r2SCAN run on rhombohedral AsMg6Sb3 (R-3m, #166), 4 GPa finished: calculated energy band gap = 0.5 eV
r²SCAN+rVV10 run on Sn3SiC2 (P3m1), +1.2% biaxial strain in the (0001) plane finished: calculated energy band gap = 0.0 eV
GW (G0W0 from PBE) run on trigonal HfO6SnZr (P3m1, #156), 15 GPa finished: calculated energy band gap = 4.3 eV
LDA run on orthorhombic GeO6Si2 (C222, #21) finished: calculated energy band gap = 4.4 eV
LDA run on orthorhombic O5TiW (Amm2, #38), +1.5% equibiaxial strain in (010) (remark: doubtful: the cell's symmetry or starting geometry may have kept it from a lower structure) finished: calculated energy band gap = 0.0 eV
PBEsol run on tetragonal MoO12W3 (P4mm, #99), 16 GPa finished: calculated energy band gap = 0.3 eV
LDA run on trigonal AlCTiW (P-3m1, #164) finished: calculated energy band gap = 0.0 eV
PBE run on KLaHf2O6 (Fm-3m), at 6 GPa finished: calculated energy band gap = 2.7 eV
PBEsol run on rhombohedral Si3Sn (R-3m, #166) finished: calculated energy band gap = 0.0 eV
rev-vdW-DF2 run on hexagonal MoNbSe4 (P-6m2, #187), -0.75% equibiaxial strain in (0001) finished: calculated energy band gap = 0.0 eV
PBE run on CaTe2 (Pa-3) finished: calculated energy band gap = 1.7 eV
HSE06 run on Al3PAs2 (P3m1) finished: calculated energy band gap = 2.1 eV